First-principles data

Li2TiN2 (P-3m1), (11-20) surface, 4.6 Å film; DFT-PBEsol; ionization potential: 3.76 eV
PtAuCuIn (I-4m2), (100) surface, 9.9 Å film; hybrid DFT (HSE06); work function φ: 4.32 eV
trigonal MnTlAsI₆ (P312), neutral I self-interstitial (Iᵢ), supercell of 27 atoms; PBEsol+DMFT; largest persistent d-electron local moment in the paramagnet: 4.836 μ_B; max. instantaneous d moment: 4.853 μ_B
Pb5HgSe6 (C2/m); PET-MAD-S 1.6 (machine-learned potential); Γ-point frequency of the computational cell's topmost phonon branch: 141.6 cm⁻¹